Simulation summary

CrB-type strontium monosilicide, (001) surface plane, 10.1 Å thick; SevenNet-l3i5 (machine-learned potential); surface energy per unit area: 0.6 J m-2
AgCuAl2 (#99), (110) surface plane, 4.0 Å thick; PBEsol (remark: doubtful); DOS near E_F (about ±0.2 eV): 0.388 states/eV per atom
Ga4P3N (P3m1); PET-OMAD-S (machine-learned potential); average volume per atom: 18 A^3/atom
soda niter (NaNO3); r²SCAN; unit-cell parameter a: 5.067 Å; c-axis lattice parameter: 16.24 Å [experimental value: a = 5.07, c = 16.829 Å (soda niter (calcite type), 298 K, X-ray diffraction)]
Si4Ge3C (#215), Pb_Ge center, on 1 of 12 sublattice sites; PBE; ΔE_sub: 1.7 eV
A-type Y2O3 (P-3m1), (11-20) surface, 5.5 Å film; HSE06@PBE; calculated bandgap: 3.6 eV [experimental value: bulk Y2O3 (cubic, Ia-3): band gap = 5.6 eV]
Ta3Nb5N8 (#156), O_N center (site 1 of 8), with 12.5% oxygen; optB88-vdW; DOS near E_F (about ±0.4 eV): 0.202 states/eV per atom
caesium triiodide (#62), (010) surface plane, 17.0 Å thick; LDA; IP: 5.8 eV
Ba2MnSnO6 (#164); PBE; formation enthalpy: -2.1 eV/atom
Ga3As2Sb (#9); PBEsol; unit-cell parameter a: 12.32 Å; lattice constant b: 7.112 Å; c-axis lattice parameter: 7.911 Å; theoretical density: 5.383 g/cm³; mean NN distance: 2.489 Å; β angle of the conventional unit cell: 121.1 degrees
BaCa2As2 (Cmc21); PBEsol; formation enthalpy: -1.2 eV/atom
Mo2S2SeTe (P3m1), neutral S vacancy (site 2 of 2), 24-atom cell; HSE06 (remark: doubtful: the moment doesn't fit the electron count, so bands are partly filled on this k-mesh); calculated energy gap between occupied and unoccupied states: 0.000 eV; net spin magnetisation per cell: 0.501 μB; largest single-site spin moment (m_max): 0.155 μB
Cd2Zn2SeS3 (Fmm2); PBE; hole effective mass (harmonic mean over directions): 0.301 m0; energy relative to the composition-weighted average of CdZnS2 and CdZnSe2 in their P-4m2 forms: 4.388 meV atom⁻¹
Al2PAs (R3m); LDA; calculated bandgap: 1.3 eV
PaIr3 (#123), neutral Pa_Ir center (site 2 of 2), 32-atom supercell at +2.4% (001) epitaxial strain; PBEsol; DOS near E_F (about ±0.4 eV): 0.640 states/eV per atom
Ga3Al3P5As (#25), Si_P center (site 1 of 3), on 1 of 10 sublattice sites; HSE06+D3(BJ); calculated largest eigenvalue gap in the neighborhood of the Fermi level: 1.493 eV; calculated energy gap between occupied and unoccupied states: 0.000 eV